regular Si-Si bond with added NH near the interface of SiO2 on Si0.5Ge0.5(001) strained to Si, z = 1.6 Å into Si0.5Ge0.5, with z = 0 at interface 1 / r2SCAN (remark: one site in one model; a lower structure may be missing; not checked against measurements) / free-radical NH binding energy (positive for binding), total charge 0 unchanged: 4.86 eV / NH binding energy (positive = bound), free-radical reference, Fermi level at the top of the Si0.5Ge0.5 valence band: 4.86 eV / energy released on binding a free NH radical, Fermi level at the middle of the Si0.5Ge0.5 band gap: 4.86 eV / NH removal energy to a free NH radical with EF at the Si0.5Ge0.5 conduction-band minimum: 4.86 eV
interfacial O-vacancy–NH complex at the orthorhombic HfO2(100)/amorphous SiO2 interface, orthorhombic HfO2 side, distance to interface 1 = 0.7 Å / HISS (remark: one site in one model; a lower state of another sort isn't counted; the passivant doesn't stay bonded at the defect; its depth differs with its charge; not checked against measurements) / free-radical NH binding energy (positive for binding), total charge +2 unchanged: 2.01 eV
interfacial O-vacancy–NH complex at the a-HfO2/1L-WS2 interface, within non-crystalline HfO2, 1.1 Å from interface no. 1 / HISS (remark: one site in one model; not checked against measurements) / free-radical NH binding energy (positive for binding), total charge +1 unchanged: 4.23 eV
a regular C-C bond with added NH near the interface of SiO2 on the polar faces of 4H-SiC (model 4), 1.1 Å into the 4H-SiC from interface 1, the Si face, (0001), of 4H-SiC against SiO2 / HISS (remark: one site in one model; the defect moves or rebonds away from this site; a lower structure may be missing; its depth differs with its charge; not checked against measurements) / free-radical NH binding energy (positive for binding), total charge +1 unchanged: 4.97 eV